* Mo(110) slab with a p(2×1) array of O adatoms in threefold-coordinated hollows (½ monolayer), adsorbed product of the step TiCl4 → TiCl3* + Cl*, adsorption density 0.89 nm⁻²: r²SCAN on r²SCAN+rVV10 geometries (remark: the product may have lower forms) work function with the adsorbate 5.37 eV
* mixed-dimer (2×4) reconstruction of otherwise bare InP(001), reaction Cl* + H* → HCl(g) (recombinative desorption) at the two atoms of one dimer (In-Cl and P-H), A = 2.77 nm² per surface cell: rev-vdW-DF2//r²SCAN+rVV10 (remark: r2SCAN+rVV10 missed its lab check on barriers; no saddle was found) activation barrier 1.39 eV
* Si4O5N2 glass, reaction Si-N + HF → Si-F + H-N of one molecule with one Si-N bond, single reaction site picked for a low TS: breaking bond 1.62 Å, first shell of attacked Si 4 N, first shell of leaving N 2 Si, angle at leaving atom 142°: transition-state theory on r²SCAN+rVV10 (remark: not checked against measurements; a learned potential made the glass; may be several orders of magnitude too high; the attacked bond doesn't fully break; no tunnelling or back reaction) log10 of the rate constant in s⁻¹ (once the molecule is beside the bond, 25 °C) 9.5, log10 of the rate per bond in s⁻¹ (in equilibrium with the gas at 1 bar, 25 °C) 9.5
* Re(0001) whose terrace holds 3.8 F atoms per nm², etch step *ReF5 + *F → ReF6(g) (the Re is an adatom, and takes F from the terrace), surface area of 1.05 nm² per cell: r²SCAN+rVV10 (remark: not checked against measurements; a higher saddle may lie on the way) activation barrier 1.39 eV